Q: What does BLYP give for a (101̄0) slab of Hg₂Na (about 14 Å thick, with Ag for the outermost Hg)?
A: The work function φ is 3.51 eV.

Task: estimate the r²SCAN result for As at the Sn position in ordered Sn₀.₂₅Si₀.₇₅ (R3m) (14.3% As).
Answer: calculated largest spacing between adjacent energy levels near the Fermi level 0.460 eV and calculated occupied-unoccupied gap 0.000 eV

Q: What does GGA-PBEsol give for ordered Ga₀.₂Al₀.₈As(100) (Imm2) (6.1 Å film)?
A: The electron affinity is 5.04 eV.

Task: estimate the GGA-PBEsol result for AlB2-type NbB2 (P6/mmm) (under +1.2% of biaxial strain in the (0001) plane).
Answer: unit cell dimension a 3.133 angstrom and cell parameter along the c axis 3.257 angstrom
In experiments on unstrained NbB2 (AlB2 type (C32), P6/mmm), a = 3.089, c = 3.303 Å (ideal composition, X-ray diffraction).

Q: What does GGA-PBE give for N₂SiZn(112̄0) (R3m) (9.3 Å film)?
A: The average nearest-neighbor distance is 1.770 angstrom, the vertical distance between the film's topmost and bottommost nuclei is 8.515 angstrom and the minimum nearest-neighbour distance is 1.643 angstrom.

Q: What does GGA-PBEsol give for C at the N position in Ga₂NP (P3m1) (1 in 9) (remark: doubtful: it includes the strain energy of another functional's geometry)?
A: The ΔE_sub is 1.78 eV.

Q: What does GGA-PBEsol give for a neutral missing Ni atom in NiAs-type BiNi (32-atom cell, Ni-rich)?
A: The defect formation energy is 0.20 eV.

Q: What does PW91 give for PtTe(112̄0) (R3̄m) (6.0 Å film)?
A: The electronic density of states near the Fermi level (within about 0.2 eV) is 0.680 states/eV per atom.